Computed values

At the r2SCAN+rVV10 level, a free-standing (101) film of 8 cation layers cut from polar orthorhombic (Pca21) Hf0.5Zr0.5O2 (polar axis c, Hf and Zr in alternate planes, 1×2 cell, with 3 × (F⁻ added on the positive face and O replaced by F on the negative face) per 74 Å² cell) (remark: not checked against measurements) shows a mean bond length of F bound to 1 cation (at the polarization's positive face) of 1.92 Å, a mean Bader charge of F bound to 1 cation (at the polarization's positive face) of -0.71 e, an average M–F_2c bond length on the positive polar face of 2.26 Å, an average net atomic charge (Bader) of fluorine with 2 cation neighbors at the polarization's positive face of -0.77 e, an average M–O_2c bond length on the positive polar face of 2.00 Å and an average net atomic charge (Bader) of oxygen with 2 cation neighbors at the polarization's positive face of -1.26 e.